DFT results

| Compound | Space group | Case | Functional | Remark | Result |
|---|---|---|---|---|---|
| W$_{2}$Ni$_{3}$Si Laves phase | - | (11$\bar{2}$2) surface plane | r2SCAN | on (11−22), S next to Ni and W, H to W | E$_{a}$(H$_{2}$S* dissociation, r2SCAN) 0.22 eV; DFT-r2SCAN transition-state energy for bond cleavage in H$_{2}$S -1.04 eV; E$_{FS}$(H$_{2}$S dissociation, adjacent fragments, r²SCAN) -2.41 eV |
| Th$_{3}$Ni$_{3}$Sn$_{4}$ | I$\bar{4}$3d, no. 220 | (110) surface plane | r2SCAN | on (110), S next to Th, H to Ni and Th | E$_{a}$(H$_{2}$S* dissociation, r2SCAN) 0.24 eV; DFT-r2SCAN transition-state energy for bond cleavage in H$_{2}$S -0.575 eV |
| Sr2Pd5Zn4 | Fmmm | (010) surface | r2SCAN | on (010), S next to Sr, H to Pd | E$_{a}$(H$_{2}$S* dissociation, r2SCAN) 0.03 eV; E$_{FS}$(H$_{2}$S dissociation, adjacent fragments, r²SCAN) -2.21 eV |
| Co4Pt | I4/m | (121) surface | r2SCAN | on (121), nearest to Co | E$_{a}$(H$_{2}$S* dissociation, r2SCAN) 0.32 eV; DFT-r2SCAN transition-state energy for bond cleavage in H$_{2}$S -0.327 eV |